Calculated properties

the reaction IrO(cod)* → Ir(cod)* + O* on Ir(100), cod: 1,5-cyclooctadiene
functional: optB88-vdW//rev-vdW-DF2
remark: the same calculation in rev-vdW-DF2 missed its lab check
energy barrier for the surface reaction from the adsorbed initial state: 0.36 eV

reaction Rh(EtCp)(CO)2(g) + 0.4565 (CH3)3CNH2(g) → Rh(s) + 1.196 cyclo[C(CHCH3)CHCHCHCH](g) + 2 HCHO(g) + 0.4565 HCN(g)
functional: CCSD(T) with measured sublimation enthalpies
ΔH_298K for the reaction: 3.47 eV